Calculated properties

compound; theory; height of Sn above the clean surface's top atoms [Å]; displacement of Sn from the lattice site [Å]; distance from Sn to the nearest Ti [Å]; distance from Sn to the nearest Si [Å]; Bader charge of Sn [e]; largest displacement of a host atom [Å]
Sn_Si in Ti5Si3(0001) (Si/Ti-terminated, site depth 5.1 Å); rev-vdW-DF2; -5.08; 0.05; 2.66; 3.00; -1.32; 0.19